Hf₆Zr₂N [Fm3̄m], neutral zirconium-site vacancy (V_Zr), 36-atom host supercell, chemical potentials taken from the elemental phases; TPSS (remark: doubtful: it includes the strain energy of another functional's geometry); E_form 2.99 eV
TiMoPd₆ [Pmm2], neutral palladium-site vacancy (V_Pd) (site 3 of 4), 32-atom host supercell, chemical potentials taken from the elemental phases; rMS-RPBEl (remark: doubtful: it includes the strain energy of another functional's geometry); E_form 2.09 eV